First-principles data

Calculations on Ti2Ag (space group I4/mmm) with SCAN yield a volume per atom of 16.9 Å^3/atom.